{"formula": "trigonal Se5Te3VZr3", "sg": "P3m1, no. 156", "case": "on the lattice of VPt3Se5Te3", "xc": "optB88-vdW", "magnetic moment per atom [Bohr magnetons per atom]": 0.1}
{"formula": "orthorhombic BFe", "sg": "Cmcm, no. 63", "case": "spins parallel", "xc": "LDA", "magnetic moment per atom [Bohr magnetons per atom]": 0.5, "experiment": "BFe (Pnma): saturation moment per atom 0.56 μB (extrapolated to 0 K)"}
{"formula": "cubic Gd3SSn", "sg": "Pm-3m, no. 221", "xc": "PBEsol", "magnetic moment per atom [Bohr magnetons per atom]": 4.2}
{"formula": "Cu2Sb-type AlGeMn", "case": "-0.75% biaxial strain in the (001) plane", "xc": "LDA", "magnetic moment per atom [Bohr magnetons per atom]": 0.7, "experiment": "unstrained AlGeMn (Cu2Sb type, P4/nmm): saturation moment per atom 0.567 μB (spontaneous moment)"}
{"formula": "tetragonal Co2GaMn4Si", "sg": "P-4m2, no. 115", "case": "+1.2% biaxial strain in the (001) plane", "xc": "r²SCAN", "remark": "doubtful: the run may have ended in a false, metastable or unconverged electronic or spin state", "magnetic moment per atom [Bohr magnetons per atom]": 1.8}
{"formula": "tetragonal DyOSn", "sg": "P4/nmm, no. 129", "xc": "r²SCAN", "remark": "not the ground state", "magnetic moment per atom [Bohr magnetons per atom]": 1.6}
{"formula": "rhombohedral Al2Co2Ti", "sg": "R3m, no. 160", "case": "-2% uniaxial strain along [0001]", "xc": "PBEsol", "magnetic moment per atom [Bohr magnetons per atom]": 0.2}
{"formula": "monoclinic MnPtSSe3", "sg": "Pm, no. 6", "case": "spins 120° spiral", "xc": "HSE06", "magnetic moment per atom [Bohr magnetons per atom]": 0.0}
{"formula": "RbCrSe2O8", "sg": "P-3", "case": "on the lattice of RbCrS2O8", "xc": "TASK", "magnetic moment per atom [Bohr magnetons per atom]": 0.2}
{"formula": "rhombohedral Cl6MnTi", "sg": "R-3, no. 148", "xc": "HSE06", "magnetic moment per atom [Bohr magnetons per atom]": 0.6}
{"formula": "orthorhombic FeO6Pb2Ta", "sg": "Pmm2, no. 25", "xc": "LAK", "remark": "not the ground state", "magnetic moment per atom [Bohr magnetons per atom]": 0.5}
{"formula": "orthorhombic CCrN2Ti2", "sg": "Fmm2, no. 42", "case": "at 8 GPa", "xc": "r²SCAN", "magnetic moment per atom [Bohr magnetons per atom]": 0.0}
{"formula": "orthorhombic Mn4Ni2PdRh", "sg": "Cmmm, no. 65", "case": "at 10 GPa", "xc": "PBEsol", "magnetic moment per atom [Bohr magnetons per atom]": 0.8}
{"formula": "UCo2Ge2", "sg": "I4/mmm", "xc": "WC", "remark": "doubtful: the cells may be in different spin or electronic states, so their differences needn't come from the stated change", "magnetic moment per atom [Bohr magnetons per atom]": 0.0}
{"formula": "Co3N", "sg": "P6322", "case": "-0.8% biaxial strain in the (10-10) plane", "xc": "HSEsol", "magnetic moment per atom [Bohr magnetons per atom]": 1.0}
{"formula": "hexagonal Al3MnSi2Y3", "sg": "P-62m, no. 189", "xc": "LDA", "magnetic moment per atom [Bohr magnetons per atom]": 0.2}
{"formula": "TiMnFePt", "sg": "Pmmm", "case": "+2.4% uniaxial strain along [001]", "xc": "r²SCAN", "remark": "doubtful", "magnetic moment per atom [Bohr magnetons per atom]": 1.2}
{"formula": "rhombohedral NbNi4", "sg": "R-3m, no. 166", "xc": "r2SCAN+rVV10", "magnetic moment per atom [Bohr magnetons per atom]": 0.5}
{"formula": "rhombohedral AgCo3Ru", "sg": "R3m, no. 160", "case": "at 4 GPa", "xc": "TM", "magnetic moment per atom [Bohr magnetons per atom]": 1.1}
{"formula": "CmPd3", "sg": "Pm-3m", "xc": "HSEsol", "magnetic moment per atom [Bohr magnetons per atom]": 0.0}
{"formula": "cubic Co3NRh", "sg": "Pm-3m, no. 221", "xc": "HSE06", "magnetic moment per atom [Bohr magnetons per atom]": 1.4}
{"formula": "tetragonal Co4CuV4Zn3", "sg": "I4mm, no. 107", "case": "on the lattice of V4Ru4Zn3Cu", "xc": "PBEsol", "magnetic moment per atom [Bohr magnetons per atom]": 0.1}
{"formula": "Cr3Fe", "sg": "Cmcm", "case": "-0.8% biaxial strain in the (001) plane", "xc": "r²SCAN", "magnetic moment per atom [Bohr magnetons per atom]": 0.6}
{"formula": "monoclinic MoSe8Ti4", "sg": "C2/m, no. 12", "xc": "r²SCAN", "magnetic moment per atom [Bohr magnetons per atom]": 0.1}